## O adsorbed on monolayer Re on Pt(111) under +7.5% strain
the mean of r2SCAN and BEEF-vdW results
O adsorption energy at 1/4 ML coverage: -4.11 eV
differential O chemisorption energy (1/4 → 1/2 ML): -3.81 eV
adsorption energy of oxygen on increasing the coverage from 1/2 to 1 ML: -3.33 eV
ν⊥(O) at 1/4 ML: 431 cm⁻¹
surface–subsurface layer swap energy with adsorbed O: 0.16 eV per atom

## O-covered Ru(0001) prepared by dosing 30 L of O2 at 400 K
kinetic Monte Carlo on BEEF-vdW (VASP, hop ceiling: 10) results
oxygen coverage: 0.72 ML

## Ga for Si in plane 5 (site 3, with 4 Si as neighbours) at a contact of amorphous Ti0.50Si0.50 on Si, sample 8
r2SCAN (VASP, relaxed) results
dopant segregation energy referenced to the bulk: -0.224 eV
change in electron Schottky barrier height: 1.09 eV
ΔV on dopant incorporation: 0.552 Å^3

## Ru (10-11) grain boundary with C at interstitial site 1
r2SCAN (our DFT code, on a learned potential's structure, coarse mesh) results
segregation energy per point defect: -0.525 eV

## Ir Σ17(223) GB with interstitial H (site 2) and C (site 3) and substitutional N (loose site) and P (tight site)
r2SCAN meta-GGA results
segregation energy per point defect: -1.10 eV
grain boundary energy: -0.924 J/m2
excess free volume: 1.22 Å
specific resistance γR: 1.061 fΩ m²

## S-doped Ru (11-22) GB (substitutional, tight site)
r2SCAN (our DFT code, relaxing) results
segregation energy per point defect: -0.347 eV
excess free volume: 0.814 Å
specific resistance γR: 0.8666 fΩ m²

## B dopant occupying void site 3, surrounded by 1 Ti, 2 Ge and 1 Si atoms, in the film of amorphous-Ti0.50(Si,Ge)0.50-on-Si0.5Ge0.5 contact sample 4
HSE06 + spin-orbit coupling results
dopant segregation energy referenced to the bulk: -0.912 eV
change in electron Schottky barrier height: 0.187 eV

## oxygen on a monolayer of Cu on Cu on V(110) at +2% strain
BEEF-vdW (Quantum ESPRESSO, free layers: 2, layers: 4) results
O adsorption energy at 1/4 ML coverage: -1.74 eV
differential O chemisorption energy (1/4 → 1/2 ML): -0.676 eV
adsorption energy of oxygen on increasing the coverage from 1/2 to 1 ML: 1.07 eV

## sample 25 of the junction between amorphous Ti0.50Si0.50 and the underlying Si with one In atom in an interstice of the film (site 2, coordination shell of 2 Ti and 7 Si)
a tunnelling model on HSE06 + spin-orbit coupling results
log10 of the specific contact resistance in Ω cm²: -8.38

## O* on strained Hf(0001) (ε = -2%)
PET-MAD (a learned potential) results
O adsorption energy at 1/4 ML coverage: -7.29 eV
differential O chemisorption energy (1/4 → 1/2 ML): -6.92 eV
adsorption energy of oxygen on increasing the coverage from 1/2 to 1 ML: -6.45 eV
ν⊥(O) at 1/4 ML: 478 cm⁻¹

## Ir Σ3(111) grain boundary with B substituted at the loose site
PET-MAD (a learned potential) results
segregation energy per point defect: -1.05 eV
grain boundary energy: -2.57 J/m2
excess free volume: 1.01 Å

## Σ5(210) GB in Mo with interstitial S at site 1
PET-MAD (a learned potential) results
segregation energy per point defect: -2.40 eV
grain boundary energy: 0.215 J/m2
excess free volume: 0.622 Å

## oxygen on Mo_ML/W(110) exposed to 3 L O2 at 300 K
the mean of r2SCAN and BEEF-vdW results
chemisorption energy of the last oxygen atoms added: -4.02 eV
mean ΔE_ads per adsorbed O atom: -4.15 eV

## insertion of SiHF into the H3Si–PH2 bond
CCSD(T) at the basis limit results
complex binding energy: 50.59 kJ/mol
barrier to insertion: 10.31 kJ/mol
energy of reaction: -189.49 kJ/mol

## Cu Σ11(113) grain boundary with Si at interstitial site 2
PET-MAD (a learned potential) results
segregation energy per point defect: 0.133 eV
grain boundary energy: 0.544 J/m2
excess free volume: 1.23 Å

## O/Ni(1 ML)/Pt/Ni(111) system subjected to +5% strain
PET-MAD (a learned potential) results
O adsorption energy at 1/4 ML coverage: -4.23 eV
differential O chemisorption energy (1/4 → 1/2 ML): -3.27 eV
adsorption energy of oxygen on increasing the coverage from 1/2 to 1 ML: -1.42 eV
ν⊥(O) at 1/4 ML: 517 cm⁻¹

## B-doped a-Ti0.50Si0.50/Si contact sample 14 (dopant on Si site 4, layer 2, coordination: 3 Ti + 3 Si)
r2SCAN meta-GGA results
ΔV on dopant incorporation: -10.5 Å^3
E_res after dopant removal: 0.00040 eV
magnitude of the residual volume change after removing the dopant: 0.31 Å^3

## Σ3(112) GB of W with P_i at site 1 and H_i at site 3
PET-MAD (a learned potential) results
segregation energy per point defect: -0.979 eV
excess free volume: 1.28 Å

## O_ads on (111)-oriented Ir
HSE06 (our DFT code, free layers: 2, layers: 4) results
O adsorption energy at 1/4 ML coverage: -1.84 eV
differential O chemisorption energy (1/4 → 1/2 ML): -1.37 eV
adsorption energy of oxygen on increasing the coverage from 1/2 to 1 ML: -0.527 eV
ΔΦ at 1/4 ML: 0.21 eV

## Ru (20-23) GB with a compressed-site vacancy and with C segregated to interstice 3 and S to the expanded substitutional site
r2SCAN (our DFT code, on a learned potential's structure, coarse mesh) results
segregation energy per point defect: -1.59 eV
grain boundary energy: 0.889 J/m2

## As dopant occupying void site 2, surrounded by 2 Ti, 4 Ge and 2 Si atoms, in the film of amorphous-Ti0.50(Si,Ge)0.50-on-Si0.5Ge0.5 contact sample 21
r2SCAN (VASP, relaxed) results
dopant segregation energy referenced to the bulk: -1.27 eV
change in electron Schottky barrier height: 0.083 eV
ΔV on dopant incorporation: 19.5 Å^3

## arsenic impurity occupying silicon site 1 in plane 2, surrounded by 4 Si, at an amorphous Ti0.50Si0.50 contact on silicon (sample 21)
a tunnelling model on r2SCAN (our DFT code, unrelaxed) results
log10 of the specific contact resistance in Ω cm²: -9.42

## Si⁰→Si¹⁺→O hop of arsenic at the (111)-oriented Si/SiO2 interface (structural model A, entry no. 36, Si–Si = 2.37 Å, Si–O–Si = 139°) with +0.4% applied strain
HSE06 (CP2K, on a learned potential's structure) results
formation energy (reference: atom in c-Si): 1.42 eV
ΔE of the hop: 2.62 eV

## phosphorus impurity occupying silicon site 2 in plane 3, surrounded by 4 Si, at an amorphous Ti0.50Si0.50 contact on silicon (sample 10)
a tunnelling model on r2SCAN (VASP, relaxed) results
log10 of the specific contact resistance in Ω cm²: -9.52